Calculations on gaseous IrH(acac)Br(CO)2 (acac: acetylacetonate) with ωB97X-D3(BJ) yield a dipole moment of 4.32 D.

With ωB97M-V without VV10//ωB97X-D3(BJ), we obtain for gaseous SbMe2(NEt2) (name: (diethylamido)dimethylantimony) a dipole moment of 0.60 D.